First-principles data

Compound  Space group  Method  Theoretical band gap E_g [eV]  observed
HgZnSe2  Pnma  HSE  1.21  -
Ba₄SrS₅  Immm, orthorhombic  GW (G0W0@r2SCAN)  3.91  -
C₁₄H₁₁NO₄S  P-1, triclinic  r2SCAN+rVV10  2.50  -
NaMnBi  P4/nmm, tetragonal  HSE  1.11  -
HP-Bi₂O₃  -  GW (G0W0@r2SCAN)  2.82  Bi2O3 (α, monoclinic, P21/c): band gap = 2.85 eV
RbBaAsI₆  P312, trigonal  r2SCAN+rVV10  2.74  -
Cs₂Sn₂Se₂S  C2/m, monoclinic  HSE  0.86  -
SrAlSiN₃  P2₁, monoclinic  HSE  4.61  -
K2Pd3PtSe6  R-3m  HSE  1.71  -
Nb3SeCl7  P3m1  r2SCAN+rVV10  0.97  -
C₁₄H₈I₂N₄  P2₁/c, monoclinic  HSE  3.12  -
Nb₂MoSe₄S₂  R3m, rhombohedral  HSE  0.34  -
LuMn₂Ge₂  I4/mmm, tetragonal  r²SCAN  0.00  -
KH₄C₂PO₆  P2₁, monoclinic  HSE  7.08  -
Mn4ZnGeN2  P-6m2  r²SCAN  0.00  -
Cs₂Li₂P₂S₆  C2/m, monoclinic  HSE  3.65  -
ZnF₂·2H₂O  C2/m, monoclinic  HSE  6.75  -
KNiAsF₆  P3, trigonal  HSE  5.53  -
CaLaTi2O6  P2  HSE  0.91  -
GdOs₂GeSi  I4mm, tetragonal  r²SCAN  0.00  -
Y₇PdSe₅  Cmcm, orthorhombic  HSE  0.00  -
La₄Ni₃Sb₈  I-42m, tetragonal  r2SCAN+rVV10  0.00  -
scheelite-type RbReO₄  -  HSE  5.82  -
TiFeCoZn  P-4m2, tetragonal  r²SCAN  0.00  -